compound & symmetry & method & result \\
\hline
KCdZn2(BO3)2F & P-31c & DFT-r2SCAN & √⟨u_c²⟩ of K at 298 K 0.125 angstrom; √⟨u_⊥c²⟩ of K at 298 K 0.140 angstrom; √⟨u_c²⟩ of Cd at 298 K 0.093 angstrom; √⟨u_⊥c²⟩ of Cd at 298 K 0.084 angstrom; √⟨u_c²⟩ of Zn at 298 K 0.100 angstrom; √⟨u_⊥c²⟩ of Zn at 298 K 0.084 angstrom \\
GdVO4 & I41/a & DFT-r2SCAN & √⟨u_c²⟩ of Gd at 298 K 0.064 angstrom; √⟨u_⊥c²⟩ of Gd at 298 K 0.069 angstrom; √⟨u_c²⟩ of V at 298 K 0.070 angstrom; √⟨u_⊥c²⟩ of V at 298 K 0.060 angstrom; √⟨u_c²⟩ of O at 298 K 0.085 angstrom; √⟨u_⊥c²⟩ of O at 298 K 0.085 angstrom \\